DFT results

Ba8MgGa2 (Imm2, #44) by r2SCAN => magnetisation 0.052 T, spin polarisation at Fermi level 51 %
BiFe(AsO4)2 (I-4m2, #119) by r2SCAN+U => mean Bader charge (Bi) 2.16 e, mean Bader charge (Fe) 2.04 e, mean Bader charge (As) 2.80 e, mean Bader charge (O) -1.22 e
Y2HfS5 (Pnma, #62) by r2SCAN => mean Bader charge (Y) 2.03 e, mean Bader charge (Hf) 2.25 e, mean Bader charge (S) -1.26 e
Ca5Sn3O (I4/mcm, #140) by HSE06 => calculated band gap 0.00 eV
C7H6K3N3O4PbS3 (P21/m) by HSE06 => calculated least direct gap 4.74 eV, calculated band gap with spin-orbit coupling 4.25 eV, calculated least direct gap with spin-orbit coupling 4.27 eV
Hf2Rh3Zn (P-3m1, #164) by r2SCAN => unscreened plasma energy of free electrons 3.72 eV, lowest plasmon 15.07 eV, sunlight absorbed by an opaque piece 49 %, daylight through a 10 nm film 37 %, width of hyperbolic range 0.00 eV, mean interband ε2 from 800 to 2500 nm 27
WCo8 (I4/mmm, #139) by r2SCAN => net moment 1.38 μB/atom
C9H13Cl2N3O4PtS (P-1, #2) by r2SCAN+rVV10 => nearest neighbours (H–O) 0.98 Å, nearest neighbours (N–H) 1.01 Å, nearest neighbours (H–C) 1.08 Å, nearest neighbours (N–O) 1.22 Å, nearest neighbours (N–C) 1.31 Å, nearest neighbours (C–C) 1.38 Å